Calculated properties

With r2SCAN meta-GGA, we obtain for a neutral N vacancy in InGaNAs (Pmm2) (32-atom cell, from the pure elements) a formation energy of 0.63 eV. Calculations on a neutral Pt vacancy defect (7-fold site) in La<sub>3</sub>Pt<sub>7</sub>Rh<sub>2</sub> (C2/m, #12) (supercell of 36 atoms) with HSE06 hybrid DFT yield a density of states N(E) averaged over approximately E<sub>F</sub> ± 0.4 eV of 0.524 states/eV per atom. Calculations on an AsSbSc<sub>2</sub>(110) slab (P4/mmm, #123) (16.9 Å thick layer) with rMS-RPBEl yield a WF of 4.19 eV. Calculations on Cu on the Zn site in LiNbO3-type O<sub>3</sub>TiZn (R3c, #161) (1 out of 8) with r2SCAN meta-GGA yield a lattice parameter a of 5.086 angstrom, a unit cell dimension c of 13.76 angstrom, an avg. dopant–NN distance (6 neighbors) of 2.094 angstrom and an atomic volume change ΔΩ/Ω<sub>0</sub> of -0.057 %. With GFN1-xTB (tight binding), we obtain for N on the Ge site (site 2 of 7) in Ge<sub>11</sub>Sn (R3, #146) (1 out of 44) a density of states N(E) averaged over approximately E<sub>F</sub> ± 0.4 eV of 0.170 states/eV per atom. Calculations on AuIn<sub>8</sub> (I4/mmm, #139) with DFT (PBEsol) yield a volume per atom of 24.1 A^3/atom. With SG4, we obtain for Ge<sub>6</sub>Nb<sub>2</sub>Ti (C222, #21) a volume per atom of 15.7 A^3/atom. With optB86b-vdW, we obtain for a neutral Cd interstitial in Cd7ZnS5Se3 (P3m1) (48-atom cell, from the pure elements) (remark: doubtful: it includes the strain energy of another functional's geometry) a formation energy of 1.86 eV.